Computed values

HfZrN2 (P-6m2, #187), (11-20) surface plane, slab thickness = 6.3 Å | optB88-vdW | density of states within about 0.2 eV of the Fermi level: 0.549 states/eV per atom
GaBi, (110) thin film, ~13 Å thick, outermost Bi replaced by P | DFT (PBEsol) (remark: doubtful) | density of states within about 0.2 eV of the Fermi level: 0.143 states/eV per atom
TiPdGe (P-62m, #189), (10-10) surface plane, slab thickness = 7.6 Å | optB88-vdW | density of states within about 0.2 eV of the Fermi level: 0.814 states/eV per atom
B1 InN, (001) surface plane, slab thickness = 14.1 Å | DFT (PBEsol) | density of states within about 0.2 eV of the Fermi level: 0.085 states/eV per atom
Co2PdNi2 (I4mm, #107), (110) surface plane, slab thickness = 3.5 Å | r2SCAN meta-GGA | density of states within about 0.2 eV of the Fermi level: 0.945 states/eV per atom | spin polarisation near the Fermi level: -61.92 % | largest spin moment on one atom: 2.126 μB
hexagonal close-packed Re, (10-11) surface plane, slab thickness = 10.5 Å | r2SCAN meta-GGA | density of states within about 0.2 eV of the Fermi level: 0.903 states/eV per atom
LiFeAs (P4/nmm, #129), (100) surface plane, slab thickness = 9.3 Å | DFT (PBE) (remark: doubtful) | density of states within about 0.2 eV of the Fermi level: 0.962 states/eV per atom
LaCu2Sn2 (P4/nmm, #129), (100) surface plane, slab thickness = 6.7 Å | PBE+D3(BJ) (remark: doubtful) | density of states within about 0.2 eV of the Fermi level: 0.507 states/eV per atom
AgCuS2 (P2_1/c, #14) | PBEsol+D3(BJ) | density of states within about 0.2 eV of the Fermi level: 0.383 states/eV per atom
Mn2FeSn (Ama2, #40), (100) surface plane, slab thickness = 8.6 Å | DFT-LDA | density of states within about 0.2 eV of the Fermi level: 0.981 states/eV per atom | spin polarisation near the Fermi level: -46.72 % | largest spin moment on one atom: 3.832 μB
Ni2ZnCu (Fm-3m, #225), (110) surface plane, slab thickness = 6.0 Å | WC (remark: doubtful) | density of states within about 0.2 eV of the Fermi level: 0.617 states/eV per atom
NbC, (001) thin film, slab thickness of about 9 Å | r2SCAN meta-GGA | density of states within about 0.2 eV of the Fermi level: 0.375 states/eV per atom